In2PCl (P-6m2, No. 187)
functional: rev-vdW-DF2
ΔE_f: -0.26 eV/atom

Pb2ZrTiO6 (P4/mmm, No. 123), optimization started from an orthorhombic Pmmm cell
functional: DFT-PBE
ΔE_f: -2.37 eV/atom

B6N5Sb (Cm)
functional: TPSS
remark: doubtful: it includes the strain energy of another functional's geometry
ΔE_f: -0.64 eV/atom

KAg2AsO4 (I-42m, No. 121)
functional: DFT-PBEsol
ΔE_f: -1.01 eV/atom

Ti2Ta (P3m1)
functional: optB88-vdW
ΔE_f: 0.07 eV/atom

SnTiO2 (P-6)
functional: DFT-PBEsol
ΔE_f: -1.96 eV/atom

MgZn2SeTe2 (P3m1, No. 156)
functional: revPBE+D3
ΔE_f: -0.56 eV/atom

LuTbFe4 (F-43m)
functional: PET-OMat-S (machine-learned potential)
ΔE_f: -0.11 eV/atom

CuGaS2 (P63/mmc, No. 194)
functional: DFT-PBEsol
ΔE_f: -0.39 eV/atom

MnFeTi4O8 (F-43m, No. 216)
functional: DFT-PBEsol
ΔE_f: -2.49 eV/atom

SiGeO4 (Cmmm, No. 65)
functional: DFT-r2SCAN
ΔE_f: -2.37 eV/atom

BaSnTi2O6 (P4/mmm, No. 123)
functional: DFT-PBE
remark: doubtful: it includes the strain energy of another functional's geometry
ΔE_f: -2.61 eV/atom

Ni3Au3Sn2 (Pm, No. 6)
functional: DFT-PBE
remark: doubtful: it includes the strain energy of another functional's geometry
ΔE_f: 0.01 eV/atom

CrGa2O4 (Fd-3m, No. 227)
functional: DFT-r2SCAN
remark: not the ground state; doubtful: it includes the strain energy of another functional's geometry
ΔE_f: -1.89 eV/atom

WVS3Te (Pmn21, No. 31)
functional: DFT (LDA)
remark: doubtful: it includes the strain energy of another functional's geometry
ΔE_f: -0.80 eV/atom

Li16Ta2P8O (R-3, No. 148)
functional: WC
remark: doubtful: it includes the strain energy of another functional's geometry
ΔE_f: -0.83 eV/atom

AlB5N6 (P-62m, No. 189)
functional: PET-OMAD-S+D3(BJ) (machine-learned potential)
ΔE_f: -1.16 eV/atom

SbB4As5 (R3m, No. 160)
functional: SevenNet-l3i5 (machine-learned potential)
ΔE_f: 0.05 eV/atom

ThNi2Ge2 (I4/mmm)
functional: DFT-PBEsol
ΔE_f: -0.76 eV/atom

Hg3SeTe2 (P3m1, No. 156)
functional: rev-vdW-DF2
remark: doubtful: it includes the strain energy of another functional's geometry
ΔE_f: -0.07 eV/atom

Mg3Zn2O5 (R-3m, No. 166)
functional: DFT-PBE
ΔE_f: -2.15 eV/atom

ScAlN2 (Pna21, No. 33)
functional: optB86b-vdW
remark: doubtful: it includes the strain energy of another functional's geometry
ΔE_f: -1.69 eV/atom

YInGaP3 (C2/m, No. 12)
functional: LAK
remark: doubtful: it includes the strain energy of another functional's geometry
ΔE_f: -0.44 eV/atom

La4TiCAs4 (P-6m2, No. 187)
functional: DFT-PBEsol
ΔE_f: -0.65 eV/atom